Calculated properties

| Formula | Symmetry | System | Theory | Remark | Result | experimental value |
|---|---|---|---|---|---|---|
| InGaZnO4 in a low-density amorphous state at 5.53 g/cm³ | - | O atom (bonded to 1 In, 1 Ga and 1 Zn; 1.64 Å from the defect) at interstitial H (charge +1; as a hydroxyl; nearest metals Ga at 2.3 Å, Zn at 2.3 Å, Zn at 2.7 Å, Ga at 2.8 Å and In at 3.0 Å) | r2SCAN | such values missed their lab check; a learned potential made the glass | quadrupole coupling C_Q of ¹⁷O 3.77 MHz; field-gradient asymmetry η 0.57 | - |
| H at an interstitial site in amorphous In-Si-Zn oxide (In:Si:Zn = 3:1:2 at. ratio) | - | 145-atom sample no. 4, Fermi level at the conduction band minimum, against ½H2 | r2SCAN | a learned potential made the glass; the activation energy is too high, to judge by measurements on In-Ga-Zn oxides | lowest formation energy plus long-range migration barrier (charge +1) 0.10 eV | - |
| gaseous C(OH)2 | - | name: dihydroxocarbon | binary-encounter-Bethe (BEB) theory on G0W0 levels//ωB97X-D3(BJ) | not checked against measurements | electron-impact ionization rate coefficient (Maxwellian electrons, kT = 2 eV) 1.1e-16 m³/s; electron-impact ionization rate coefficient (Maxwellian electrons, kT = 3 eV) 9e-16 m³/s; electron-impact ionization rate coefficient (Maxwellian electrons, kT = 5 eV) 6e-15 m³/s; electron-impact ionization rate coefficient (Maxwellian electrons, kT = 10 eV) 3.4e-14 m³/s | - |
| monoclinic hafnium dioxide | No. 14 | tin–nitrogen complex (Sn_{Hf}–N_{i}), charge 0, spin 1/2, about C1 symmetry, nucleus: Hf with 6 O at 2.03 to 2.23 Å and 1 N at 2.41 Å, 2.41 Å from the atom with the most spin | HSE06 | the isotropic part lacks core polarization | principal ¹⁷⁷Hf hyperfine value (smallest in size) 34.8 MHz; principal ¹⁷⁷Hf hyperfine value (middle in size) 35.0 MHz; principal ¹⁷⁷Hf hyperfine value (largest in size) 51.3 MHz | - |
| (Mg, Si) co-doped layered hexagonal GaN with 8.33% Mg and 8.33% Si on the cation sites, layers held flat | - | clamped to the wurtzite phase's (0001) plane at +2% biaxial strain, one quasi-random Ga40Mg4Si4N48 cell | r2SCAN+rVV10 | not checked against measurements | lattice constant a 3.233 Å; lattice constant c 4.777 Å | - |
| Al(CH3CH(CH2)CH3)2(dmap) adsorbed on Al/Cu-terminated θ-CuAl2(101) | - | dmap: 1-dimethylamino-2-propoxide | optB88-vdW//rev-vdW-DF2 | the same calculation in rev-vdW-DF2 missed its lab check | adsorption energy (negative if bound) -1.91 eV; formation energy (against Al(s), CH4(g), H2O(g), NH3(g) and H2(g)) 5.82 eV | - |
| surface-hydroxylated anatase TiO2(001) (4.7 OH_t/nm²) | - | surface Ti atom (bonded to 5 O, and to F of the adsorbate; 1.7 Å below the adsorbate-free surface's top heavy atom; Ti-O 1.75 to 2.14 Å, Ti-adsorbate F 2.03 Å) beside intact adsorbed MoF6, coverage 0.78 per nm² | HSE06 ΔSCF on r2SCAN+rVV10 geometries | its lab check passed, but had no case like this; the real surface's full reconstruction is left out; at best metastable, as a reacted form is lower; less sure for a transition metal in a compound | core-level Ti 2p3/2 binding-energy shift (relative to the substrate's own line) 0.01 eV | - |
| intermediate of the gas-phase ligand exchange Cu(P(CH3)3)Cp + Al(CH3)3 → Cu(P(CH3)3)(CH3) + Al(CH3)2Cp | - | singlet, with both the old and the new bonds | ωB97X-D3(BJ) | - | Al-C distance (bond that the reaction forms) 2.17 Å; Al-C Mayer bond order (bond that the reaction forms) 0.72 | - |
| silicon carbide(10-10) slab | No. 186 | 6H polytype, 16.0 Å slab, relaxed in the 1×1 cell, a cut that shares one atomic plane's atoms between the two sides, with Si and C outermost on both sides | r2SCAN | may depend on the slab's thickness | work function 4.9 eV | SiC (phase not stated): work function = 3.5 eV (apparent (Richardson) work function, thermionic emission) |
| HfZrO4 | Pc | Y on Zr's site next to interstitial H, net spin 1 μB at charge +1 and 0 μB at charge 0, in a metastable form at charge 0 | r2SCAN | the same atoms are lower as another defect; one charge would lose its carrier to a band | mass-weighted displacement ΔQ between the charge states (+1/0) 2.47 amu^½ Å; largest displacement of an atom between the charge states (+1/0) 0.15 Å | - |
| the reaction CH3* → CH2* + H* on Al/Cu-terminated η2-CuAl(001) (axes b < c < a) | - | - | optB88-vdW//rev-vdW-DF2 | not checked against measurements | reaction energy (each species adsorbed separately) 0.37 eV | - |
| free-electron attachment to gas-phase Cr(C6H6) producing the atomic chromium anion and neutral C6H6 | - | - | PBE0-D3(BJ)//ωB97X-D3(BJ) | not checked against measurements | thermochemical threshold energy at 0 K -0.12 eV | - |
| elementary step NH3* + Cl* → NH2* + HCl* on Al/Ru-terminated RuAl(110) | - | - | rev-vdW-DF2 | this method missed its lab check | activation barrier from the separately adsorbed reactants 1.62 eV | - |
| S-substituted amorphous Al2O3 (9.9 O/nm² replaced, initially bare surface) | - | 1.11 nm² cell | r2SCAN+rVV10 | a rebuilt layer, which a real surface needn't reach; from a provisional projection; one patch of a glass that a learned potential made; the slab may be too thin | mean ICOHP of the intact back bonds to O before the modification (surface Al bonded to 1 S of the added atoms) -5.69 eV; mean ICOHP of the intact back bonds to O after the modification (surface Al bonded to 1 S of the added atoms) -5.23 eV | - |
| Al-site W at the commensurate Al3Sc(111)/TaN(0001) heterointerface, with TaN in the WC structure type and N-terminated | - | substituting on the most compressed Al site, one solute atom per 0.87 nm², matched at 1:4 surface cells, rotated by 0°, TaN strained by -1.6% and -1.6% | r2SCAN | not checked against measurements; an idealized interface, with no sites tried inside the TaN; the solute has traded sites with a host atom; the solute relaxes over 1 Å off that site | segregation energy from a substitutional site in bulk Al3Sc (negative if bound) -0.64 eV | - |
| amorphous Ga-Zn oxide (Ga:Zn = 1:1) | - | O atom (bonded to 3 Ga; 2.80 Å from the defect) at an O vacancy holding one H (charge +1; as H on metal; the missing O was bonded to 1 Ga and 3 Zn; nearest metals Ga at 1.9 Å, Zn at 2.1 Å, Zn at 2.7 Å, Ga at 2.8 Å and Zn at 3.1 Å) | r2SCAN | such values missed their lab check; a learned potential made the glass | quadrupole coupling C_Q of ¹⁷O 5.90 MHz; field-gradient asymmetry η 0.33 | - |
| N2H4 adsorbed on Ru(0001) precovered with 1.3 chd per nm² | - | 1.59 nm² cell, chd: 1,3-cyclohexadiene | RPBE//rev-vdW-DF2 | the same calculation in rev-vdW-DF2 missed its lab check on clean surfaces; the search may have missed a lower arrangement of the layer | adsorption energy (negative if bound) -0.45 eV | - |
| ordered GeSe0.75S0.25 | No. 2 | lead dopant on a germanium site (Pb_{Ge}), an ordered alloy, on the 2i site with 1 S + 2 Se neighbours at a mean 2.53 Å, with the pure elements as reservoirs | r2SCAN+rVV10 with HSE06 band edges | not checked against measurements | formation energy with Fermi level in mid gap -0.76 eV; most stable charge with Fermi level in mid gap 0.00 e | - |
| clean Cu(111) surface | - | band of the antisymmetric N-C stretch of CH3 bonded to N (mixed with the rock of CH3 bonded to N; the lower in wavenumber of 2 such; one mode per cell) at the reacting site after the step SiMe3(NMe2) → SiMe3* + NMe2*, 0.9 nm² cell | rev-vdW-DF2 | not checked against measurements; the product may have lower forms | infrared intensity (per cell, field normal to the surface) 0.0 km/mol | - |
| non-crystalline Ga-Zn oxide of metal composition Ga:Zn = 1:2 | - | O atom (bonded to 1 Ga and 3 Zn; 3.73 Å from the defect) at an O vacancy (charge +2; the missing O was bonded to 1 Ga and 3 Zn; nearest metals Ga at 1.8 Å, Zn at 2.2 Å, Zn at 2.3 Å, Zn at 2.3 Å and Zn at 3.1 Å) | LAK on r2SCAN geometries | such values missed their lab check; a learned potential made the glass | quadrupole coupling C_Q of ¹⁷O 2.37 MHz | - |
| Ir | Fm-3m | cleavage through a sheet of Os on Ir sites in the (111) plane, 3.91 Os per nm² or 1 per 4 primitive cells of the plane, neutral cell, cut between atomic planes 2.22 Å apart | r2SCAN | this method missed its lab check | change in the relaxed work of separation per Os atom (its segregation energy from the crystal to the new surface, negative if it embrittles) 0.28 eV; relative change in the relaxed work of separation (from the pure crystal's) 3.5 % | - |
| rutile GeO2 | P42/mnm | C on O's site, in the growth that favours it most, with chemical potentials relative to the elements of 0 eV for C and -2.73 eV for O | r2SCAN with HSE06 band edges | not checked against measurements | formation energy with Fermi level at valence band top (charge +3) 0.60 eV; formation energy with Fermi level at valence band top (charge +2) 1.77 eV; formation energy with Fermi level at valence band top (charge +1) 4.07 eV | - |
| non-polar orthorhombic (Pbcn) HfO2 with Mg on 6.25% of the cation sites and Nb on 12.5% of the cation sites | - | stress-free, one quasi-random Hf26Nb4Mg2O64 cell | r2SCAN+rVV10 | not checked against measurements | energy relative to the polar Pca21 phase 46.4 meV per formula unit | - |
| Ge(110) with a single hydrogen atom chemisorbed on each first-layer germanium atom | - | etch step (*Ge)(*GeH)2Ge• + ClF3(g) → (*Ge)(*GeH)2GeF + ClF2(g) (the dangling bond taking F from ClF3), 1.36 nm² cell | HSE06-D3(BJ)//r2SCAN+rVV10 with a ωB97M-V cluster correction | not checked against measurements; other bonds change too | reaction energy (from the separated reactants to the adsorbed products, before desorption) -5.25 eV | - |
| the reaction SiH3N(CH3)2* → N(CH3)2* + SiH3* on Si-terminated Mo3Si(110) precovered with 17.7 Mo per nm² | - | 1.35 nm² cell | harmonic transition-state theory on RPBE//rev-vdW-DF2 | may be too fast, as any rise to the separated fragments isn't counted; further bonds break past the saddle | log10 of the reaction probability per collision from the gas (300 °C) 0.0 | - |
| hydroxylated α-cristobalite SiO2(101) with 4.9 single silanols per nm² | - | reaction O-AlMe(OiPr)* + OH → O-Al(OH)(OiPr)* + Me (ligand's substitution by a radical; following O-H* + AlMe2(OiPr) → O-AlMe(OiPr)* + CH4; the grafted Al is bonded to one O and one OH of the surface), 1.63 nm² cell | transition-state theory on ωB97M-V//r2SCAN+rVV10 with a CCSD(T) cluster correction | not checked against measurements; a barrierless path may exist; an electron probably moves on adsorption; the saddle may be that of another motion; the surface has already gained unpaired spins | log10 of the rate constant of crossing the barrier in s⁻¹ (from the adsorbed state, 100 °C) 7.8; log10 of the rate constant of crossing the barrier in s⁻¹ (from the adsorbed state, 200 °C) 8.9; log10 of the rate constant of crossing the barrier in s⁻¹ (from the adsorbed state, 300 °C) 9.5; log10 of the rate constant of crossing the barrier in s⁻¹ (from the adsorbed state, 400 °C) 10.0 | - |
| bare Pt(111) | - | ordered monolayer of the sulfonic acid C18H38O3S (R-SO3H → RSO3* + ½ H2, R = octadecyl), 4.28 molecules per nm², 2 per cell | r2SCAN+rVV10 on rev-vdW-DF2 geometries | not checked against measurements | work function of the uncoated surface 5.84 eV | - |
| Ge on Hf's site near the interface of monoclinic HfO2(001) on amorphous SiO2 | - | 0.5 Å into the monoclinic HfO2 from interface 2, at a site bonded to 7 O, Fermi level at the VBM of monoclinic HfO2, against Ge and hcp Hf | HSE06 | one site in one model; includes a wider rearrangement of the stack; a hybrid's energy for a metal is a doubtful reference; not checked against measurements | formation energy (charge +1) 5.42 eV | - |
| gas-phase dissociative ionization e⁻ + PtHMe(cod) → PtHMe + cod⁺ + 2 e⁻ | - | cod: 1,5-cyclooctadiene | B2GP-PLYP-D3(BJ)//ωB97X-D3(BJ) | not checked against measurements | thermochemical threshold energy at 0 K 11.30 eV | - |
| titanium monosilicide | No. 62 | freestanding (010) thin film (t = 1.45 nm), 8 atomic layers, 300 K, current along [100] | RPBE on rescaled r2SCAN geometries | not checked against measurements | ballistic conductance per width 3.88 G₀/nm; ballistic conductance per cross-sectional area 0.205 ×10¹⁵ S/m²; ratio to the bulk's ballistic conductance per area 0.842; ratio to the bulk's conductivity (at the same constant relaxation time) 0.478 | - |
| protolysis reaction CH3OH + SiH2(N(CH3)2)(OCH3) → H2 + SiH(N(CH3)2)(OCH3)2 in the gas phase | - | - | transition-state theory with Eckart tunneling on PW6B95-D3(BJ)//ωB97X-D3(BJ) | the same calculation in ωB97M-V missed its lab check on rates | log10 of the rate constant in cm³ molecule⁻¹ s⁻¹ (100 °C, high-pressure limit) -29.1; log10 of the rate constant in cm³ molecule⁻¹ s⁻¹ (200 °C, high-pressure limit) -26.2; log10 of the rate constant in cm³ molecule⁻¹ s⁻¹ (300 °C, high-pressure limit) -24.2; log10 of the rate constant in cm³ molecule⁻¹ s⁻¹ (400 °C, high-pressure limit) -22.8 | - |
| non-crystalline Ga-Zn oxide of metal composition Ga:Zn = 2:1 | - | Ga atom (neighbours O at 1.83, 1.84 and 1.89 Å; H at 1.55 Å; nearest metal Ga at 2.88 Å; 1.55 Å from the defect) at interstitial H (charge -1; as H on metal; nearest metals Ga at 1.5 Å, Ga at 2.5 Å, Ga at 2.8 Å, Ga at 3.0 Å and Ga at 3.1 Å) | LAK ΔSCF on r2SCAN geometries | not checked against measurements; a learned potential made the glass; usually not the lowest form at this charge; without the cell's charged background, about 0.2 eV higher per unit of positive charge | core-level Ga 2p binding-energy shift (relative to its element's mean in the defect-free film) -0.51 eV | - |